Calculated properties

Within PBEsol on r2SCAN+rVV10 geometries, an unsupported (010) nanosheet comprising 6 cationic layers of orthorhombic Pca21-ZrO$_{2}$ (polar axis c, 2×1 cell, bare, doped with 1 La for Zr and 1 interstitial H per 54 Å² cell, dopants in the second cation layer) (remark: the same calculation in r2SCAN+rVV10 missed its lab check; the doped film is only metastable with the dopants in the middle) is found to have an energy change on moving La from the middle of the film to the given site (negative if favorable) of -0.561 eV per La.
a free-standing (001) film of 6 cation layers cut from antipolar orthorhombic (Pbca) HfO2 (indexed on a 10.0 × 5.2 × 5.0 Å cell, bare, doped with 1 La for Hf and 1 interstitial H per 52 Å² cell, dopants in the outermost cation layer) was studied in r2SCAN on r2SCAN+rVV10 geometries (remark: the same calculation in r2SCAN+rVV10 missed its lab check; includes a rearrangement of a face with the dopants in the middle), where its energy change on moving La from the middle of the film to the given site (negative if favorable) equals -2.802 eV per La.